DFT results

Formula  Symmetry  Functional  Formation enthalpy [eV/atom]
intermetallic Ta2NiAl3  R-3m  r²SCAN  -0.52